formula & space group & case & method & remark & result \\
\hline
Ag2Zn2AlGaTe6 & P1, no. 1 & - & HSE & - & cell volume per atom 30.3 Å³ per atom \\
Ti3WAl2 & P4/mmm, no. 123 & - & PET-OMat-S (machine-learned potential) & - & bulk modulus B0 127 GPa \\
Al3NbMo4 & P4/mmm, no. 123 & (100) plane strained biaxially by -1.5% & r²SCAN & - & density of states N(E) averaged over approximately EF ± 0.2 eV 0.553 states/eV per atom; total energy per atom referenced to zero strain 10.06 meV/atom; average in-plane stress (tensile positive) -6.696 GPa \\
NbV2Si & Ama2 & +1% biaxial strain in the (100) plane & r2SCAN+SOC & - & density of states N(E) averaged over approximately EF ± 0.2 eV 1.368 states/eV per atom; total energy per atom referenced to zero strain 3.902 meV/atom; average in-plane stress (tensile positive) 3.297 GPa \\
BaMgO2 & P4/nmm, no. 129 & - & LDA & doubtful & direction-averaged hole mass mh (harmonic mean) 1.359 m_e \\
YBa2Ag3O6 & P4/mmm, no. 123 & 4 GPa & GGA-PBEsol & - & cell volume per atom 15.9 Å³ per atom \\
CrGaF6 & R-3, no. 148 & - & MN15 & - & magnetic moment per atom 0.38 μ_B/atom \\
Ga2BP2As & I-4m2 & - & PET-OMat-S (machine-learned potential) & - & cell volume per atom 18.3 Å³ per atom \\